Computed values

| Formula | Symmetry | System | Theory | Remark | Result |
|---|---|---|---|---|---|
| B2 RhAl | Pm-3m | (110) surface | DFT (r2SCAN) | on (110), nearest to Rh | ΔE‡_diss(H₂*, r²SCAN) 0.01 eV; ETS(H₂ dissociation, r²SCAN) -0.56 eV; r2SCAN dissociative adsorption energy of H₂ (adjacent fragments) -0.93 eV |
| Tc₂P₃ | C2/m, monoclinic | (100)-oriented surface | DFT (r2SCAN) | - | ΔE‡_diss(H₂*, r²SCAN) 0.46 eV; activation barrier Ea for dissociative adsorption of H₂(g) calculated with the r2SCAN functional 0.23 eV; r2SCAN dissociative adsorption energy of H₂ (adjacent fragments) -0.80 eV; ETS(H₂ dissociation, r²SCAN) 0.23 eV; r2SCAN E_ads(H₂, molecular) -0.24 eV |